HSE06, with the vacuum from r2SCAN gives the (001) surface of Ba3In2O5Cl2 in I4/mmm (against: water) an E_vac − E_VBM (HSE06) of 6.20 eV and a HSE06 electron affinity of 3.27 eV.